Simulation summary

- monoclinic HfO2 (space group P21/c), Y on Hf's site next to Zr on Hf's site, charge 0, spin 1/2, about C1 symmetry, nucleus: Hf with 7 O at 2.05 to 2.18 Å, 2.16 Å from the atom with the most spin: r²SCAN on HSE06 geometries site spin magnetisation (Voronoi-cell integration) -0.015 electrons